First-principles data

r²SCAN gives Sr-doped rocksalt Zn<sub>0.67</sub>Mg<sub>0.33</sub>O with 8.33% of the cation sites substituted (relaxed lattice parameters and positions (zero stress), one Zn<sub>28</sub>Mg<sub>16</sub>Sr<sub>4</sub>O<sub>48</sub> SQS, no configurational averaging) (remark: the same calculation in r2SCAN+rVV10 missed its lab check) an energy referenced to the wurtzite polymorph of 82.9 meV per formula unit.

LDA gives La-doped zinc-blende AlN (25% of cations replaced) (relaxed lattice parameters and positions (zero stress), one Al<sub>36</sub>La<sub>12</sub>N<sub>48</sub> SQS, no configurational averaging) (remark: not checked against measurements) an energy referenced to the wurtzite polymorph of 98.4 meV per formula unit.

GGA-PBEsol predicts that zinc blende Al0.83Sc0.17N with Ga on 8.33% of the cation sites (stress-free, one quasi-random Al36Sc8Ga4N48 cell) (remark: not checked against measurements) has an energy referenced to the wurtzite polymorph of 63.8 meV per formula unit.

r2SCAN+rVV10 gives Mg/Si co-doped rocksalt GaN with 8.33% Mg and 8.33% Si on the cation sites (relaxed lattice parameters and positions (zero stress), one Ga<sub>40</sub>Mg<sub>4</sub>Si<sub>4</sub>N<sub>48</sub> SQS, no configurational averaging) (remark: this method missed its lab check) an energy referenced to the wurtzite polymorph of 764.0 meV per formula unit.

HSE06 on r2SCAN+rVV10 geometries predicts that layered hexagonal Al<sub>0.75</sub>Sc<sub>0.25</sub>N alloyed with La (8.33% of the cation sublattice), flat layers imposed (relaxed lattice parameters and positions (zero stress), one Al<sub>32</sub>Sc<sub>12</sub>La<sub>4</sub>N<sub>48</sub> SQS, no configurational averaging) (remark: not checked against measurements) has an energy referenced to the wurtzite polymorph of 175.3 meV per formula unit.

GGA-PBEsol predicts that layered hexagonal Al<sub>0.67</sub>Sc<sub>0.33</sub>N alloyed with Y (12.5% of the cation sublattice), flat layers imposed (relaxed lattice parameters and positions (zero stress), one Al<sub>26</sub>Sc<sub>16</sub>Y<sub>6</sub>N<sub>48</sub> SQS, no configurational averaging) (remark: not checked against measurements) has an energy referenced to the wurtzite polymorph of 59.6 meV per formula unit.

r2SCAN+rVV10 gives zinc blende GaN with Ca on 16.7% of the cation sites and Si on 16.7% of the cation sites (stress-free, one quasi-random Ga32Ca8Si8N48 cell) (remark: not checked against measurements) an energy referenced to the wurtzite polymorph of 34.2 meV per formula unit.

r2SCAN+rVV10 gives Al<sub>0.75</sub>Sc<sub>0.25</sub>N in the flat-layer P6_3/mmc-type hexagonal structure (planarity imposed), cation sites 12.5% occupied by Hf and 4.17% vacant for charge neutrality (relaxed lattice parameters and positions (zero stress), one Al<sub>28</sub>Sc<sub>12</sub>Hf<sub>6</sub>N<sub>48</sub> SQS, no configurational averaging) (remark: not checked against measurements) an energy referenced to the wurtzite polymorph of 61.1 meV per formula unit.